DFT results

1. CH<sub>3</sub>O* dissociation to CH<sub>3</sub>* + O* on Ni-terminated δ-Ni<sub>2</sub>Si(100) (cell axes ordered b < a < c): rev-vdW-DF2 stretched C-O bond length in the TS geometry (bond breaking) 1.86 Å, TS imaginary mode frequency with a frozen slab (absolute value) 523 cm⁻¹, net Bader charge on the adsorbate in the activated complex -0.94 e, change in forward activation energy on including zero-point energy -0.11 eV
2. W_3 on α-cristobalite SiO<sub>2</sub>(101) with 4.9 Cl/nm², lowest-energy 3D or upright configuration: r2SCAN+rVV10 minimum intra-cluster W-W bond length 2.22 Å, minimum distance to surface Cl atoms 2.64 Å, Bader net charge on the supported cluster (positive = electron-deficient) 0.14 e, μ<sub>spin</sub>(cluster), Hirshfeld 0.1 μB, E<sub>adh</sub> (vs. isolated cluster at its as-adsorbed geometry, positive if bound) 0.94 eV